RPBE//r2SCAN+rVV10 run on Br-exchanged hydroxylated wurtzite ZnO(0001) (initially 5.6 bridging OH per nm², 3.7 OH per nm² converted to Br), reaction OH(surface) + HBr(g) → Br(surface) + H2O(g), 1.08 nm² supercell (remark: not checked against measurements; the polar slab has an unscreened field) finished: mean differential reaction energy over the range from zero to this coverage = -1.18 eV, mean ΔE_rxn from 1.9 nm⁻² up to this coverage = -1.09 eV
HSE run on diamond-cubic Ge [Fd3̄m], Pt_Ge, total spin moment of 1 μB in the -1 charge state and 0 μB in the -2 charge state (remark: the spin is unsure; the carrier changes its orbital on the way; from an extrapolated curve; such barriers missed their lab check, and real ones can be far lower) finished: classical hole-capture energy barrier from the crossing of the configuration-coordinate curves, initial charge -2 = 0.51 eV